Simulation summary

formula & space group & theory & average volume per atom [Å3/atom] \\
\hline
Bi$_3$Pd$_3$Ba$_2$ & Immm & PBEsol & 28 \\